Calculated properties

According to PBE0-D3(BJ)//ωB97X-D3(BJ), cleavage of the GeH2–H bond in gas-phase GeH3 (remark: not checked against measurements) has a bond dissociation energy (BDE) at 0 K of 2.45 eV. At the PBE0-D3(BJ)//ωB97X-D3(BJ) level, the gas-phase dissociation SnH2(NH3) → SnH(NH3) + H (remark: not checked against measurements) shows a bond dissociation energy (BDE) at 0 K of 2.65 eV.